Calculated properties

Within rSCAN, α-Mg2C3 ((001) in-plane biaxial strain of -2%) is found to have a CBM effective mass of 0.47 m_0.
Be2F3I in Cm was studied in HSE06+D3, where its average volume per atom equals 20.2 A^3/atom.
LiTaRhTl in F-43m was studied in PBEsol, where its elastic modulus C44 equals 87.96 GPa, its polycrystalline Poisson's ratio ν (Hill average) equals 0.330, its longitudinal wave speed c_L in a polycrystal equals 4.278 km/s, its transverse sound velocity v_t of the polycrystalline aggregate equals 2.158 km/s and its θ_D from elastic constants equals 287.3 K.
Within PBEsol, DyPd5Ge2 in Immm is found to have an average volume per atom of 16.7 A^3/atom.
Within r2SCAN, C4H4N8O2 in P2_1/c (+1.2% [001] uniaxial strain) (remark: doubtful) is found to have a CBM effective mass of 5.79 m_0.
TaPtS4 in P2/m was studied in vdW-DF-C09, where its density of states within about 0.2 eV of the Fermi energy equals 0.532 states/eV per atom.
Gd6Cu2ZnAg3 in I4mm was studied in HSE06, where its calculated energy gap equals 0.00 eV.
NiFe2Se4 in C2/m was studied in HSE06 (remark: doubtful), where its calculated energy gap equals 0.00 eV.
Within PBEsol, Al5PAs3Sb in Imm2 (remark: doubtful) is found to have a total (electronic + ionic) dielectric constant of 11.9.
C5H6N2O5 in P-1 (P = 2 GPa) was studied in evGW0@r2SCAN, where its calculated minimum direct energy gap equals 5.354 eV.
alpha-AlH3 (P = 20 GPa) was studied in WC, where its hole effective mass (harmonic mean over directions) equals 0.595 m_0.
KLiTeBr4Cl2 in C2 was studied in MACE-MPA-0+D3(BJ) (machine-learned potential), where its K_0 equals 16 GPa.